formula & system & theory & remark & initial-state O 1s core-level binding energy shift relative to the O average in the defect-free film [eV] & initial-state chemical shift of the O 1s XPS binding energy from the same atom's defect-free value [eV] \\
\hline
amorphous InGaZnO₄ & O atom (bonded to 1 In, 1 Ga and 1 Zn; to 1 In, 1 Ga and 2 Zn without the defect; 3.54 Å from the defect) at interstitial H (charge -1; as a hydroxyl; nearest metals Zn at 2.4 Å, Ga at 2.4 Å, Zn at 2.5 Å, In at 2.7 Å and In at 2.8 Å) & r²SCAN & not checked against measurements; a learned potential made the glass; metals trap two of the electrons, and in HSE06 such forms are almost never as stable as charge +1; without the cell's charged background, about 0.2 eV higher per unit of positive charge; with the core hole its sign may differ & -0.58 & -0.70 \\